DFT results

crystal & symmetry & system & method & remark & result \\
\hline
YIrGe2 & #71 & structure optimized with r2SCAN, axes chosen so that c > b > a & PBEsol & - & ρ₀λ product along a (constant mean free path approximation) 13.4 ×10⁻¹⁶ Ω m²; resistivity–mean free path product for transport along b, constant-λ approximation 44.7 ×10⁻¹⁶ Ω m²; ρ₀λ product along c (constant mean free path approximation) 46.8 ×10⁻¹⁶ Ω m²; ratio λ/⟨σ⟩ of mean free path to direction-averaged conductivity (constant λ) 25.3 ×10⁻¹⁶ Ω m² \\
a-InGaZnO4 & - & O atom (bonded to 1 In, 1 Ga and 2 Zn; 3.15 Å from the defect) at an O vacancy (charge 0; the missing O was bonded to 1 In, 1 Ga and 1 Zn; nearest metals In at 1.4 Å, Ga at 1.6 Å, Zn at 2.3 Å, Zn at 2.8 Å and Zn at 3.0 Å) & r2SCAN & such values missed their lab check; a learned potential made the glass; the sign means little, as η is near 1 & C_Q(¹⁷O) -3.99 MHz; asymmetry parameter of the nuclear quadrupole interaction 0.94 \\
amorphous In-Ga-Zn oxide (In:Ga:Zn = 2:1:1) & - & O atom (bonded to 2 In and 1 Zn; to 3 In and 1 Zn without the defect; 2.22 Å from the defect) at an O vacancy (charge +2; the missing O was bonded to 4 In; nearest metals In at 2.1 Å, In at 2.5 Å, In at 2.6 Å, In at 2.7 Å and Zn at 3.6 Å) & LAK on r2SCAN geometries & such values missed their lab check; a learned potential made the glass; the sign means little, as η is near 1 & C_Q(¹⁷O) 2.53 MHz \\
Br-covered Si(001)-2×1 & - & reaction H(g) + Br* → HBr(g) (abstraction by a radical) at a surface Si atom, 2.36 nm² cell & RPBE//r2SCAN+rVV10 & not checked against measurements & E_ads before reaction (negative = bound) 0.06 eV; energy of reaction between isolated reactants and isolated products -0.84 eV; product-complex energy relative to the separated reactants (products adsorbed, not yet desorbed) -0.72 eV; energy cost of desorbing the gaseous product from the surface -0.12 eV \\
reaction BHBr(g) → BBr(g) + H(g) & - & - & r2SCAN-D4//ωB97X-D3(BJ) & not checked against measurements & BDE(0 K) 3.06 eV \\
the gas-phase dissociative electron attachment e⁻ + GeBrI → GeBr + I⁻ & - & - & B2GP-PLYP-D3(BJ)//ωB97X-D3(BJ) & not checked against measurements & thermodynamic threshold energy at 0 K -0.14 eV \\
H2O adsorbed on bare Co(0001) & - & coverage 1.19 per nm², intact & rev-vdW-DF2 & - & shortest O(adsorbate)-Co(surface) bond length 2.19 angstrom \\
surface reaction Rh(CH3C(O)CHC(CH2)O)_ads → Rh_ads + CH3C(O)CHC(CH2)O_ads on Rh(211) & - & - & harmonic transition-state theory on r2SCAN+rVV10//rev-vdW-DF2 & the same calculation in rev-vdW-DF2 missed its lab check on barriers; the barrier may be far too high, as the path may not begin at the reactant's lowest pose; the slab's lower magnetic state isn't used & base-10 logarithm of the forward reaction rate constant in s⁻¹ at 200 °C 2.5; base-10 logarithm of the forward reaction rate constant in s⁻¹ at 300 °C 4.3; base-10 logarithm of the forward reaction rate constant in s⁻¹ at 400 °C 5.7; base-10 logarithm of the per-site reverse rate constant in s⁻¹ at 300 °C and unit coverages 7.5 \\
free-standing (-111) slab of monoclinic (P21/c) ZrO2 with 8 cation layers & - & bare slab, in-plane cell relaxed, areas from the unrelaxed cell & one-shot HSE06 on r2SCAN+rVV10 orbitals and geometries & not checked against measurements; the k-mesh can miss a band edge & electron affinity (EA) based on the bulk conduction band edge, averaged over the top and bottom surfaces 2.58 eV \\
outward hopping of O at the Si termination of TaSi2(10-12) & - & 1.0 O atoms/nm², from the lowest-energy site at a depth of 2.15–4.3 Å to the lowest-energy site within 2.15 Å below the surface & BEEF-vdW + harmonic transition-state theory on rescaled rev-vdW-DF2 geometries and vibrations & not checked against measurements & log10 k (k in s⁻¹) at 200 °C 11.9; log10 k (k in s⁻¹) at 300 °C 12.1; log10 k (k in s⁻¹) at 400 °C 12.2 \\
wurtzite zinc oxide & - & Au substitutional on Zn (Au_Zn), charge 0, spin 1/2, about Cs symmetry, nucleus: O with 4 Zn at 1.97 to 2.00 Å, 5.31 Å from the atom with the most spin & HSE06 & - & quadrupolar coupling constant χ of oxygen-17 -0.38 MHz; nuclear quadrupole coupling asymmetry η 0.08; Voronoi spin population of the atom 0.007 electrons; net p-electron spin within the atom's projector augmented-wave sphere 0.007 electrons \\
one Na atom on free-standing pristine monolayer 1H-MoS2, at 2% biaxial tension & - & - & r2SCAN+rVV10 & not checked against measurements & through-sheet diffusion barrier from where the atom lands 6.87 eV \\